Computed values

## Nb-Au-Al compound NbAuAl (I4mm)
DFT (PBEsol) results
directionally averaged resistivity–mean free path product: 12.57 10⁻¹⁶ Ω m²
in-plane ρλ product: 10.31 10⁻¹⁶ Ω m²
c-axis resistivity–mean free path product: 22.38 10⁻¹⁶ Ω m²
Poisson's ratio (Voigt–Reuss–Hill average): 0.335
aggregate compressional wave velocity V_P: 4.851 km s⁻¹
speed of sound (shear waves, polycrystal): 2.414 km s⁻¹

## W-Pt-Ni compound WPt2Ni (I-4m2), on the lattice of TaPt2Ni
DFT (r2SCAN) results
directionally averaged resistivity–mean free path product: 10.44 10⁻¹⁶ Ω m²
in-plane ρλ product: 8.165 10⁻¹⁶ Ω m²
c-axis resistivity–mean free path product: 23.64 10⁻¹⁶ Ω m²

## Ba-Au-Zn compound BaAuZn2 (R-3m)
DFT (PBEsol) results
directionally averaged resistivity–mean free path product: 12.87 10⁻¹⁶ Ω m²
in-plane ρλ product: 10.68 10⁻¹⁶ Ω m²
c-axis resistivity–mean free path product: 21.84 10⁻¹⁶ Ω m²
Poisson's ratio (Voigt–Reuss–Hill average): 0.358
aggregate compressional wave velocity V_P: 3.027 km s⁻¹
speed of sound (shear waves, polycrystal): 1.425 km s⁻¹

## Ta-Ag-Ni-Cu compound TaAgNiCu (I-4m2), on the lattice of TaRhNiCu
DFT (PBEsol) results
directionally averaged resistivity–mean free path product: 13.02 10⁻¹⁶ Ω m²
in-plane ρλ product: 13.36 10⁻¹⁶ Ω m²
c-axis resistivity–mean free path product: 12.39 10⁻¹⁶ Ω m²

## Ca-Al-Y-Zn compound CaAlYZn (P4mm)
DFT (PBEsol) results
directionally averaged resistivity–mean free path product: 19.25 10⁻¹⁶ Ω m²
in-plane ρλ product: 18.61 10⁻¹⁶ Ω m²
c-axis resistivity–mean free path product: 20.64 10⁻¹⁶ Ω m²
Poisson's ratio (Voigt–Reuss–Hill average): 0.239
aggregate compressional wave velocity V_P: 4.829 km s⁻¹
speed of sound (shear waves, polycrystal): 2.827 km s⁻¹

## HfZrCdAg (P4mm)
DFT (PBEsol) results
directionally averaged resistivity–mean free path product: 17.42 10⁻¹⁶ Ω m²
in-plane ρλ product: 17.80 10⁻¹⁶ Ω m²
c-axis resistivity–mean free path product: 16.70 10⁻¹⁶ Ω m²
Poisson's ratio (Voigt–Reuss–Hill average): 0.327
aggregate compressional wave velocity V_P: 3.975 km s⁻¹
speed of sound (shear waves, polycrystal): 2.014 km s⁻¹

## V2ZnN (R-3m)
DFT (PBEsol) results
directionally averaged resistivity–mean free path product: 11.42 10⁻¹⁶ Ω m²
in-plane ρλ product: 13.06 10⁻¹⁶ Ω m²
c-axis resistivity–mean free path product: 9.128 10⁻¹⁶ Ω m²
Poisson's ratio (Voigt–Reuss–Hill average): 0.246
aggregate compressional wave velocity V_P: 7.086 km s⁻¹
speed of sound (shear waves, polycrystal): 4.114 km s⁻¹

## Ti2CSb (R-3m)
DFT (PBEsol) results
directionally averaged resistivity–mean free path product: 8.254 10⁻¹⁶ Ω m²
in-plane ρλ product: 6.654 10⁻¹⁶ Ω m²
c-axis resistivity–mean free path product: 15.90 10⁻¹⁶ Ω m²
Poisson's ratio (Voigt–Reuss–Hill average): 0.363
aggregate compressional wave velocity V_P: 5.536 km s⁻¹
speed of sound (shear waves, polycrystal): 2.569 km s⁻¹

## Sc-Pd-Cu compound ScPd2Cu (P4/mmm)
DFT (PBEsol) results
directionally averaged resistivity–mean free path product: 44.87 10⁻¹⁶ Ω m²
in-plane ρλ product: 49.31 10⁻¹⁶ Ω m²
c-axis resistivity–mean free path product: 38.03 10⁻¹⁶ Ω m²
Poisson's ratio (Voigt–Reuss–Hill average): 0.321
aggregate compressional wave velocity V_P: 5.167 km s⁻¹
speed of sound (shear waves, polycrystal): 2.655 km s⁻¹

## Sc2SeTe (R3m)
DFT (PBEsol) results
directionally averaged resistivity–mean free path product: 23.10 10⁻¹⁶ Ω m²
in-plane ρλ product: 20.60 10⁻¹⁶ Ω m²
c-axis resistivity–mean free path product: 30.51 10⁻¹⁶ Ω m²
Poisson's ratio (Voigt–Reuss–Hill average): 0.263
aggregate compressional wave velocity V_P: 4.972 km s⁻¹
speed of sound (shear waves, polycrystal): 2.818 km s⁻¹

## W-Ni-Ag compound WNi2Ag (P4/mmm)
DFT (PBEsol) results
directionally averaged resistivity–mean free path product: 8.556 10⁻¹⁶ Ω m²
in-plane ρλ product: 7.834 10⁻¹⁶ Ω m²
c-axis resistivity–mean free path product: 10.49 10⁻¹⁶ Ω m²
Poisson's ratio (Voigt–Reuss–Hill average): 0.329
aggregate compressional wave velocity V_P: 4.915 km s⁻¹
speed of sound (shear waves, polycrystal): 2.482 km s⁻¹

## barium cadmium antimonide (BaCd2Sb) (P4mm)
DFT (PBEsol) results
directionally averaged resistivity–mean free path product: 24.53 10⁻¹⁶ Ω m²
in-plane ρλ product: 26.28 10⁻¹⁶ Ω m²
c-axis resistivity–mean free path product: 21.65 10⁻¹⁶ Ω m²
Poisson's ratio (Voigt–Reuss–Hill average): 0.410
aggregate compressional wave velocity V_P: 2.565 km s⁻¹
speed of sound (shear waves, polycrystal): 1.003 km s⁻¹

## Ba-Zn-In-Sn compound BaZnInSn (R3m)
DFT (PBEsol) results
directionally averaged resistivity–mean free path product: 22.12 10⁻¹⁶ Ω m²
in-plane ρλ product: 20.98 10⁻¹⁶ Ω m²
c-axis resistivity–mean free path product: 24.83 10⁻¹⁶ Ω m²
Poisson's ratio (Voigt–Reuss–Hill average): 0.318
aggregate compressional wave velocity V_P: 3.098 km s⁻¹
speed of sound (shear waves, polycrystal): 1.600 km s⁻¹

## Ir-Cu-Al compound IrCuAl2 (P-6m2)
DFT (PBEsol) results
directionally averaged resistivity–mean free path product: 8.033 10⁻¹⁶ Ω m²
in-plane ρλ product: 9.072 10⁻¹⁶ Ω m²
c-axis resistivity–mean free path product: 6.537 10⁻¹⁶ Ω m²
Poisson's ratio (Voigt–Reuss–Hill average): 0.301
aggregate compressional wave velocity V_P: 5.300 km s⁻¹
speed of sound (shear waves, polycrystal): 2.828 km s⁻¹

## Sc-Zr compound ScZr3 (P-6m2)
DFT (PBEsol) results
directionally averaged resistivity–mean free path product: 18.32 10⁻¹⁶ Ω m²
in-plane ρλ product: 16.11 10⁻¹⁶ Ω m²
c-axis resistivity–mean free path product: 25.24 10⁻¹⁶ Ω m²
Poisson's ratio (Voigt–Reuss–Hill average): 0.293
aggregate compressional wave velocity V_P: 4.939 km s⁻¹
speed of sound (shear waves, polycrystal): 2.674 km s⁻¹

## Hf-Cu-Al compound HfCuAl2 (P4/mmm)
DFT (PBEsol) results
directionally averaged resistivity–mean free path product: 13.73 10⁻¹⁶ Ω m²
in-plane ρλ product: 15.56 10⁻¹⁶ Ω m²
c-axis resistivity–mean free path product: 11.11 10⁻¹⁶ Ω m²
Poisson's ratio (Voigt–Reuss–Hill average): 0.236
aggregate compressional wave velocity V_P: 5.413 km s⁻¹
speed of sound (shear waves, polycrystal): 3.181 km s⁻¹

## Rh2AgCu3 (P4/mmm), on the lattice of Rh2AgZn3
DFT (r2SCAN) results
directionally averaged resistivity–mean free path product: 11.80 10⁻¹⁶ Ω m²
in-plane ρλ product: 10.45 10⁻¹⁶ Ω m²
c-axis resistivity–mean free path product: 15.89 10⁻¹⁶ Ω m²

## barium copper silicide (Ba2CuSi) (R3m)
DFT (r2SCAN) results
remark: doubtful: two programs disagree under PBEsol
directionally averaged resistivity–mean free path product: 33.93 10⁻¹⁶ Ω m²
in-plane ρλ product: 26.43 10⁻¹⁶ Ω m²

## Zr-Ti-Zn-Ga compound ZrTiZnGa (I-4m2)
DFT (PBEsol) results
directionally averaged resistivity–mean free path product: 12.81 10⁻¹⁶ Ω m²
in-plane ρλ product: 10.14 10⁻¹⁶ Ω m²
c-axis resistivity–mean free path product: 27.04 10⁻¹⁶ Ω m²
Poisson's ratio (Voigt–Reuss–Hill average): 0.315
aggregate compressional wave velocity V_P: 5.220 km s⁻¹
speed of sound (shear waves, polycrystal): 2.712 km s⁻¹

## titanium tantalum silver carbide (TiTaAgC) (R3m)
DFT (PBEsol) results
directionally averaged resistivity–mean free path product: 45.73 10⁻¹⁶ Ω m²
in-plane ρλ product: 43.19 10⁻¹⁶ Ω m²
c-axis resistivity–mean free path product: 51.81 10⁻¹⁶ Ω m²
Poisson's ratio (Voigt–Reuss–Hill average): 0.334
aggregate compressional wave velocity V_P: 4.924 km s⁻¹
speed of sound (shear waves, polycrystal): 2.457 km s⁻¹

## Mg-Ag-Zn compound MgAgZn (I4mm)
DFT (PBEsol) results
directionally averaged resistivity–mean free path product: 9.966 10⁻¹⁶ Ω m²
in-plane ρλ product: 9.123 10⁻¹⁶ Ω m²
Poisson's ratio (Voigt–Reuss–Hill average): 0.340

## Rh-Zn-Mg compound Rh2ZnMg (P4/mmm)
DFT (PBEsol) results
directionally averaged resistivity–mean free path product: 7.981 10⁻¹⁶ Ω m²
in-plane ρλ product: 7.267 10⁻¹⁶ Ω m²
c-axis resistivity–mean free path product: 9.933 10⁻¹⁶ Ω m²
Poisson's ratio (Voigt–Reuss–Hill average): 0.295
aggregate compressional wave velocity V_P: 5.343 km s⁻¹
speed of sound (shear waves, polycrystal): 2.880 km s⁻¹

## PdCuZn2 (P4/mmm)
DFT (PBEsol) results
directionally averaged resistivity–mean free path product: 8.118 10⁻¹⁶ Ω m²
in-plane ρλ product: 8.170 10⁻¹⁶ Ω m²
c-axis resistivity–mean free path product: 8.017 10⁻¹⁶ Ω m²
Poisson's ratio (Voigt–Reuss–Hill average): 0.400

## Ta-Hf-W-Mo compound TaHfWMo (P4mm)
DFT (PBEsol) results
directionally averaged resistivity–mean free path product: 5.276 10⁻¹⁶ Ω m²
in-plane ρλ product: 5.124 10⁻¹⁶ Ω m²
c-axis resistivity–mean free path product: 5.608 10⁻¹⁶ Ω m²
Poisson's ratio (Voigt–Reuss–Hill average): 0.384
aggregate compressional wave velocity V_P: 4.225 km s⁻¹
speed of sound (shear waves, polycrystal): 1.831 km s⁻¹

## NbNi2Zn (P4/mmm)
DFT (PBEsol) results
directionally averaged resistivity–mean free path product: 9.049 10⁻¹⁶ Ω m²
in-plane ρλ product: 7.881 10⁻¹⁶ Ω m²
c-axis resistivity–mean free path product: 12.86 10⁻¹⁶ Ω m²
Poisson's ratio (Voigt–Reuss–Hill average): 0.323
aggregate compressional wave velocity V_P: 5.662 km s⁻¹
speed of sound (shear waves, polycrystal): 2.897 km s⁻¹

## SrCu2 (P6/mmm)
DFT (PBEsol) results
directionally averaged resistivity–mean free path product: 14.45 10⁻¹⁶ Ω m²
in-plane ρλ product: 12.63 10⁻¹⁶ Ω m²
c-axis resistivity–mean free path product: 20.29 10⁻¹⁶ Ω m²
Poisson's ratio (Voigt–Reuss–Hill average): 0.299
aggregate compressional wave velocity V_P: 3.914 km s⁻¹
speed of sound (shear waves, polycrystal): 2.098 km s⁻¹

## molybdenum aluminum nitride (MoAlN2) (P3m1)
DFT (PBEsol) results
directionally averaged resistivity–mean free path product: 10.66 10⁻¹⁶ Ω m²
in-plane ρλ product: 11.92 10⁻¹⁶ Ω m²
c-axis resistivity–mean free path product: 8.789 10⁻¹⁶ Ω m²
Poisson's ratio (Voigt–Reuss–Hill average): 0.345
aggregate compressional wave velocity V_P: 7.627 km s⁻¹
speed of sound (shear waves, polycrystal): 3.713 km s⁻¹

## Ag-Cu-Zn compound AgCuZn2 (I4/mmm)
DFT (PBEsol) results
directionally averaged resistivity–mean free path product: 7.480 10⁻¹⁶ Ω m²
in-plane ρλ product: 7.552 10⁻¹⁶ Ω m²
c-axis resistivity–mean free path product: 7.340 10⁻¹⁶ Ω m²
Poisson's ratio (Voigt–Reuss–Hill average): 0.385
aggregate compressional wave velocity V_P: 4.258 km s⁻¹
speed of sound (shear waves, polycrystal): 1.839 km s⁻¹

## Ni-Ag compound NiAg3 (P4/mmm)
DFT (PBEsol) results
directionally averaged resistivity–mean free path product: 9.394 10⁻¹⁶ Ω m²
in-plane ρλ product: 8.964 10⁻¹⁶ Ω m²
c-axis resistivity–mean free path product: 10.39 10⁻¹⁶ Ω m²
Poisson's ratio (Voigt–Reuss–Hill average): 0.367
aggregate compressional wave velocity V_P: 4.253 km s⁻¹
speed of sound (shear waves, polycrystal): 1.950 km s⁻¹

## MgAuZn2 (I-4m2)
DFT (r2SCAN) results
directionally averaged resistivity–mean free path product: 10.95 10⁻¹⁶ Ω m²
in-plane ρλ product: 10.32 10⁻¹⁶ Ω m²
c-axis resistivity–mean free path product: 12.45 10⁻¹⁶ Ω m²
Poisson's ratio (Voigt–Reuss–Hill average): 0.369
aggregate compressional wave velocity V_P: 3.725 km s⁻¹
speed of sound (shear waves, polycrystal): 1.696 km s⁻¹

## lanthanum nickel zinc germanide (LaNiZnGe) (R3m)
DFT (PBEsol) results
directionally averaged resistivity–mean free path product: 13.84 10⁻¹⁶ Ω m²
in-plane ρλ product: 12.92 10⁻¹⁶ Ω m²
c-axis resistivity–mean free path product: 16.13 10⁻¹⁶ Ω m²
Poisson's ratio (Voigt–Reuss–Hill average): 0.331
aggregate compressional wave velocity V_P: 4.278 km s⁻¹
speed of sound (shear waves, polycrystal): 2.152 km s⁻¹

## Ti-Ag compound TiAg2 (P6/mmm)
DFT (PBEsol) results
directionally averaged resistivity–mean free path product: 9.734 10⁻¹⁶ Ω m²
in-plane ρλ product: 11.89 10⁻¹⁶ Ω m²
c-axis resistivity–mean free path product: 7.146 10⁻¹⁶ Ω m²
Poisson's ratio (Voigt–Reuss–Hill average): 0.352
aggregate compressional wave velocity V_P: 4.613 km s⁻¹
speed of sound (shear waves, polycrystal): 2.206 km s⁻¹